Q: What does r2SCAN+rVV10 give for the (101) facet of RbSiF5 in P212121, #19 (remark: perhaps lowered by a distortion)?
A: The γ_surf is 0.35 J/m2.